Simulation summary

Zn₂In₂Sn intermetallic (P4/mbm, #127)
functional: DFT (r2SCAN)
absolute value of eQV_zz/h at the indium nucleus: 112 MHz
maximum indium nuclear quadrupole resonance (NQR) frequency: 18.2 MHz
EFG tensor eigenvalue Vzz for Sn: 5.74 ×10²¹ V/m²
electric field gradient asymmetry η at the tin nucleus: 0.00

ordered IrGe₀.₂₅Si₀.₇₅ (Pm, #6)
functional: DFT (r2SCAN)
DOS at EF with SOC: 0.46 per eV per atom

Ba₂ZrTcO₆ (barium zirconium technetium oxide) (Fm3̄m, #225)
functional: hybrid DFT (HSE06)
computed Eg^dir: 2.50 eV

Ba2Bi2O5 (P4/mmm)
functional: hybrid DFT (HSE06)
computed band-gap energy: 0.00 eV